Calculated properties

## clean, distorted cubic TaN(100) surface, surface Ta atom (bonded to 5 N, and to As of the adsorbate; 0.6 Å below the adsorbate-free surface's top heavy atom) beside intact adsorbed AsH3, at a coverage of 0.65/nm²
PBEsol ΔSCF on r2SCAN+rVV10 geometries results
remark: its lab check passed, but had no case like this; the thin slab distorts; the surface is metastable, as it has a lower form; the slab is probably too thin, so it may be 0.4 eV off; its calibration, in a metal, may not carry over; at best metastable, as a reacted form is lower
Ta 4f7/2 core-level binding energy (CLBE, Fermi-level reference, aligned to one measured peak): 23.65 eV

## Mo diffusion along the coincident-site Ir(111)/SiO2(0001) heterointerface (O-terminated α-quartz SiO2), periodic interface cell with 13:4 surface cells, 13.9° between the lattices, SiO2 strain -0.4% × -0.4%
r2SCAN meta-GGA results
remark: this method missed its lab check; an idealized interface
migration energy of the Mo–vacancy pair on Ir sites along [-101]: 2.92 eV
migration energy of the Mo–vacancy pair on Ir sites along [1-21]: 2.92 eV

## reaction Ru(cymene)(tmm)* → Ru(tmm)* + cymene* on Ru(0001) precovered with 5.0 H per nm², 1.59 nm² cell, cymene: p-cymene, tmm: trimethylenemethane
harmonic transition-state theory on optB88-vdW//rev-vdW-DF2 results
remark: the same calculation in rev-vdW-DF2 missed its lab check on clean surfaces' barriers; the search may have missed a lower arrangement of the layer; the saddle is mainly another motion than the bond's breaking; may be too fast, as any rise to the separated fragments isn't counted
log10 k_fwd (s⁻¹) at 200 °C: 3.5
log10 k_fwd (s⁻¹) at 300 °C: 5.1
log10 k_fwd (s⁻¹) at 400 °C: 6.2

## N vacancy with added H and F near the interface of Si3N4 on Si(001), 0.1 angstroms inside the silicon from interface 1
r2SCAN meta-GGA results
remark: one site in one model; not checked against measurements
passivation reaction energy (exothermic negative), exchanging atoms with H2 and F2 gas molecules, Fermi level at mid-gap of silicon: -5.55 eV
passivation reaction energy (negative if exothermic) from HF (Fermi level at mid-gap of Si): -2.73 eV

## C in Fd-3m, Y_C defect, charge +2, spin 3/2, about C3v symmetry, nucleus: C with 4 C at 1.52 to 1.55 Å, 2.17 Å from the atom with the most spin, mean of 6 alike
r2SCAN on HSE06 geometries results
remark: the ground state is unsure; in a test radical the isotropic part was over 25% off the all-electron value
¹³C Fermi contact term a: 12.4 MHz
¹³C anisotropic hyperfine parameter b (A∥ = a + 2b): 1.97 MHz

## Zr-site Fe in free-standing 1T-ZrS2 single layer
rev-vdW-DF2 results
remark: such values missed their lab check
charge-state transition level (−/+) referenced to the VBM: 0.48 eV
charge-state transition level (−/+) under the CBM: 0.65 eV
vacuum-referenced (+1/-1) charge transition level: -6.11 eV

## GaN, As_N-Li_Ga associate, charge -1, spin 1/2, about C3v symmetry, nucleus: Ga with 4 N at 1.90 to 1.97 Å and 1 Li at 2.64 Å, 4.64 Å from the atom with the most spin, mean of 3 alike
PBEsol on HSE06 geometries results
remark: the isotropic part lacks core polarization
isotropic hf interaction constant a of ⁶⁹Ga: 4.83 MHz
⁶⁹Ga anisotropic hyperfine parameter b (A∥ = a + 2b): 3.93 MHz

## hydrogen interstitial defect in a-In-W-O, In/W = 5/1
HSE06 (relaxed in HSE06) results
remark: a learned potential made the glass; the activation energy is too high, to judge by measurements on In-Ga-Zn oxides
std. dev. over samples of the long-range hopping barrier from the deepest site, charge +1: 0.24 eV

## low-density a-SiO2, reaction Si-O + HCl → Si-Cl + H-O of one molecule with one Si-O bond, attack at the Si of one SiO4 unit, 1.62 Å bond taken as typical, leaving O shared by 2 Si with a bridging angle of 129°
transition-state theory on r2SCAN+rVV10 results
remark: not checked against measurements; the glass is a bond-switching model; may be several orders of magnitude too high; no tunnelling or back reaction
log10(k/s⁻¹) at 25 °C, with the molecule already next to the bond: -20.8
log10 per-bond rate (s⁻¹, equilibrated with 1 bar of gas, 25 °C): -23.1

## gaseous Hf(NHMe)(NMe2)3, name: tris(dimethylamido)(methylamido)hafnium
binary-encounter-Bethe (BEB) theory on G0W0 levels//ωB97X-D3(BJ) results
remark: not checked against measurements
kiz (Maxwellian, Te = 2 eV): 1.7e-15 m³/s
kiz (Maxwellian, Te = 3 eV): 1.1e-14 m³/s
kiz (Maxwellian, Te = 5 eV): 5.9e-14 m³/s
kiz (Maxwellian, Te = 10 eV): 2.8e-13 m³/s

## the gas-phase dissociative ionization e⁻ + VO(OEt)3 → VO(OEt)2 + OEt⁺ (rearranged) + 2 e⁻
ωB97M-V//ωB97X-D3(BJ) results
remark: not checked against measurements
thermochemical threshold at 0 K: 9.66 eV

## amorphous In-Ga-Zn-O (In:Ga:Zn = 1:2:1), In atom (bonded to 5 O; 3.64 Å from the defect) at interstitial H (charge -1; as H on metal; nearest metals Ga at 1.6 Å, Zn at 2.2 Å, Zn at 2.6 Å, Ga at 3.1 Å and Ga at 3.2 Å)
r2SCAN meta-GGA results
remark: not checked against measurements; a learned potential made the glass; usually not the lowest form at this charge; includes a lasting rearrangement of the glass; without the cell's charged background, about 0.2 eV higher per unit of positive charge; with the core hole its sign may differ
In 1s binding energy shift in the initial-state approximation, relative to the In mean in the pristine film: -0.35 eV
In 1s binding energy shift without final-state effects, relative to the same atom in the absence of the defect: 0.07 eV

## amorphous In-Ga-O with In:Ga = 1:5, O atom (bonded to 3 Ga; to 4 Ga without the defect; 2.08 Å from the defect) at an O vacancy (charge 0; the missing O was bonded to 3 Ga; nearest metals Ga at 1.7 Å, Ga at 2.2 Å, Ga at 2.2 Å, Ga at 3.4 Å and Ga at 3.5 Å)
r2SCAN meta-GGA results
remark: not checked against measurements; a learned potential made the glass; includes a lasting rearrangement of the glass; with the core hole its sign may differ
O 1s binding energy shift in the initial-state approximation, relative to the O mean in the pristine film: 0.62 eV
O 1s binding energy shift without final-state effects, relative to the same atom in the absence of the defect: 0.36 eV

## ZrC in Fm-3m, Ni on Zr's site
PBEsol on r2SCAN geometries results
remark: not checked against measurements
Ni impurity formation energy, referenced to bulk Ni and bulk Zr: 6.09 eV

## ferroelectric TaLiO3 in R3c, Mn_Ta defect, under the most favourable growth conditions for the dopant, Δμ_Mn = -4.14 eV and Δμ_Ta = -8.3 eV relative to the elemental phases
r2SCAN with HSE06 band edges results
remark: not checked against measurements
E_f(q = +2, EF = E_VBM): 0.37 eV
E_f(q = +1, EF = E_VBM): 1.32 eV
E_f(q = 0, EF = E_VBM): 2.47 eV
E_f(q = -1, EF = E_VBM): 3.75 eV
E_f(q = -2, EF = E_VBM): 7.14 eV
E_f(q = -3, EF = E_VBM): 10.95 eV

## cleavage of the Si-C bond in SiF3-CH2Cl by aqueous OH⁻, a cluster model for as-deposited and plasma-treated low-k dielectrics, 3 additional explicit H₂O, etchant at 1 mol L⁻¹, associative reaction path
LC-ωPBE-D3(BJ)/SMD//B3LYP-D4 results
remark: this method missed its lab check
reactant-complex free energy at 25 °C, referenced to the free reactants: 34.5 kJ mol⁻¹
ΔG of the first intermediate (adduct) vs. separated reactants at 25 °C: -64.8 kJ mol⁻¹
free energy of the second transition state (formation of the Si–O bond) relative to the isolated reactants at 25 °C: -32.0 kJ mol⁻¹
ΔG(separated reactants → adduct Int2) at 25 °C: -36.1 kJ mol⁻¹
Gibbs free energy of TS3 relative to separated reactants, Si-C cleavage with H transfer, at 25 °C: 64.4 kJ mol⁻¹
Gibbs free energy change from the separated reactants to the product complex at 25 °C: -165.9 kJ mol⁻¹

## α-Al2O3, La_Al-Cu_i associate, charge 0, spin 1/2, about C1 symmetry, nucleus: O with 4 Al at 1.87 to 2.09 Å, 3.32 Å from the atom with the most spin
DD-PBE0 on HSE06 geometries results
remark: this charge is never the stable one
¹⁷O isotropic hyperfine coupling constant: -35.7 MHz
¹⁷O dipolar hyperfine coupling T (A∥ = a_iso + 2T): -3.21 MHz
¹⁷O quadrupole coupling constant: 1.67 MHz
atomic spin population (Voronoi partitioning): 0.029 electrons

## elementary step Rh(CH2CHCHCH2)* + * → Rh* + CH2CHCHCH2* on Rh(100)
harmonic transition-state theory on r2SCAN+rVV10//rev-vdW-DF2 results
remark: the same calculation in rev-vdW-DF2 missed its lab check on barriers
log10 k_fwd (s⁻¹) at 200 °C: 9.9
log10 k_fwd (s⁻¹) at 300 °C: 10.4
log10 k_fwd (s⁻¹) at 400 °C: 10.7
base-10 logarithm of the per-site reverse rate constant in s⁻¹ at 300 °C and unit coverages: 9.1

## gaseous Ti(SiH3)(NMe2)3, name: tris(dimethylamido)(silyl)titanium
binary-encounter-Bethe (BEB) theory on Hartree-Fock orbitals with an ωB97M-V threshold results
remark: not checked against measurements
kiz (Maxwellian, Te = 2 eV): 1e-15 m³/s
kiz (Maxwellian, Te = 3 eV): 7.2e-15 m³/s
kiz (Maxwellian, Te = 5 eV): 4.3e-14 m³/s
kiz (Maxwellian, Te = 10 eV): 2.2e-13 m³/s

## InP, Cd_In-S_P associate, charge state 0
r2SCAN meta-GGA results
avg. Bader charge (3 P sites, 3.2 Å from defect center): -0.81 e
avg. Bader charge (3 In sites, 3.3 Å from defect center): 0.89 e
avg. Bader charge (2 P sites, 4.4 Å from defect center): -0.82 e
avg. Bader charge (3 In sites, 5.2 Å from defect center): 0.82 e
avg. Bader charge (3 P sites, 5.3 Å from defect center): -0.82 e

## amorphous In-Ga-Zn-O (In:Ga:Zn = 4:2:3), O vacancy holding one H (charge +1)
r2SCAN meta-GGA results
remark: not checked against measurements; a learned potential made the glass; with the core hole its sign may differ; some sites include a lasting rearrangement of the glass
1σ of the initial-state O 1s ΔBE across 18 sites (mean over O within 4 Å of the defect, vs. the same atoms without the defect): 0.08 eV

## wurtzite-phase Al0.86B0.14N (0001) layer between two grounded W-terminated WN (0001) contacts, 8 cation planes thick, ordered alloy with zigzag chains of the rarer cation, NiAs-type WN strained to fit the film, single domain, at the interface that the polarization points toward
r2SCAN+rVV10 results
remark: not checked against measurements; the electrode is strained by up to 5.5%; an interface reacted
areal density of N(film)–W(electrode) contacts: 1.8 per nm²
shortest contact distance between film N and electrode W atoms: 2.06 angstrom
average N(film)–W(electrode) contact distance: 2.06 angstrom
areal density of B(film)–W(electrode) contacts: 1.8 per nm²
shortest contact distance between film B and electrode W atoms: 2.36 angstrom
average B(film)–W(electrode) contact distance: 2.36 angstrom

## HfO2/SiO2 on Si(001), Si atom (bonded to 3 O at 1.66 to 1.67 Å and 1 Hf at 3.08 Å; 1.4 Å from the defect's centre; 2.6 Å into the amorphous SiO2 from the Si/SiO2 interface at the channel's lower face) at an O vacancy (charge 0; 2.6 Å into the amorphous SiO2 from the SiO2/HfO2 interface nearest the channel's lower face) in a stack
r2SCAN ΔSCF on HSE06 geometries results
remark: atoms' shifts narrowly missed their lab check; one small model of the interface; the frozen core made Si's shifts 12% too large in test molecules; includes this model's interface dipole
Si 2p binding energy minus its mean over interior atoms of the silicon without the defect: 1.45 eV

## amorphous In-Ga-O with In:Ga = 1:1, O atom (bonded to 2 In and 1 Ga; 2.94 Å from the defect) at an O vacancy (charge 0; the missing O was bonded to 2 In and 1 Ga; nearest metals Ga at 1.6 Å, In at 2.0 Å, In at 2.3 Å, In at 3.6 Å and In at 3.7 Å)
HSE06 on r2SCAN geometries results
remark: such values missed their lab check; a learned potential made the glass
¹⁷O quadrupole coupling constant (C_Q): 6.21 MHz

## homogeneous gas-phase protolytic reaction between CoCl2 and H2O2 producing Co(OOH)Cl and HCl
PBE0-D3(BJ)//ωB97X-D3(BJ) results
remark: the same calculation in ωB97M-V missed its lab check on transition metals' reaction enthalpies
enthalpy change of the reaction at 298 K: 52.0 kJ mol⁻¹

## encounter complex in the gas-phase protolytic reaction of ScCl2F with HF yielding ScClF2 and HCl, 2S+1 = 1
PBE0-D3(BJ)//ωB97X-D3(BJ) results
remark: not checked against measurements
enthalpy minus the summed enthalpies of the isolated reactants, all at 298 K: -75.7 kJ mol⁻¹

## amorphous In-Zn-O with In:Zn = 1:2, Zn atom (with a share of the trapped electrons; neighbours O at 1.96, 1.99 and 2.08 Å; nearest metal Zn at 2.44 Å; 1.65 Å from the defect) at an O vacancy (charge 0; the missing O was bonded to 3 Zn; nearest metals Zn at 1.5 Å, Zn at 1.7 Å, Zn at 1.7 Å, Zn at 2.9 Å and Zn at 3.2 Å)
r2SCAN meta-GGA results
remark: a learned potential made the glass
defect-induced increase in the s-electron population of the atom's sphere: 0.04

## alpha-quartz GeO2 in P3121, Ti_Ge defect, charge +1, spin 1/2, about C1 symmetry, nucleus: O with 1 Ge at 1.76 Å and 1 Ti at 1.77 Å, 2.89 Å from the atom with the most spin
HSE06 hybrid DFT results
remark: a lower, rearranged state exists
smallest-magnitude principal value of the ¹⁷O hyperfine tensor: 2.31 MHz
¹⁷O HFC principal value Aii (second largest in magnitude): 3.00 MHz
largest-magnitude principal value of the ¹⁷O hyperfine tensor: -30.1 MHz
A_iso^core(¹⁷O): 9.60 MHz

## amorphous InGaZnO4, Zn atom (with a share of the trapped electrons; neighbours O at 1.98 and 2.19 Å; H at 1.70 Å; nearest metal Ga at 2.51 Å; 1.42 Å from the defect) at an O vacancy with one H 2.1 Å away (charge -1; as H on metal; the missing O was bonded to 1 Ga and 2 Zn; the metals nearest to the vacant site are Zn at 1.4 Å, Ga at 1.6 Å, Zn at 2.8 Å, Zn at 3.4 Å and Zn at 3.6 Å)
LAK ΔSCF on r2SCAN geometries results
remark: not checked against measurements; a learned potential made the glass; metals trap two of the electrons, and in HSE06 such forms are almost never as stable as charge +1; without the cell's charged background, about 0.2 eV higher per unit of positive charge
Zn 2p core-level shift (CLS) from the mean Zn binding energy in the pristine film: -0.14 eV

## BN in F-43m, N_i defect, defect charge 0, point symmetry 222, nearly -42m
HSE06 at r2SCAN's lattice results
d(N–N) at the defect: 1.262 angstrom

## reaction SiH2Cl2* → SiH2Cl* + Cl* on Si-terminated MnP-type RhSi(011) (axes b < a < c) precovered with 4.4 PF3 per nm², 1.58 nm² surface supercell
rev-vdW-DF2 results
breaking Cl-Si bond distance at the TS: 2.59 angstrom
magnitude of the imaginary frequency at the transition state in the rigid-slab approximation: 85 1/cm
net charge on the adsorbate at the saddle point (Bader partitioning): -0.27 e
E_ZPE(TS) − E_ZPE(IS): -0.02 eV

## rutile (TiO2), Mg_Ti defect, net magnetization 1 μB (q = -1), 0 μB (q = -2)
HISS results
remark: one charge is never the lowest (negative U); depends on the cell's size; the host itself traps this carrier about as well; this method missed its lab check
charge-state transition level (2−/−) referenced to the VBM: 0.87 eV
charge-state transition level (2−/−) under the CBM: 3.29 eV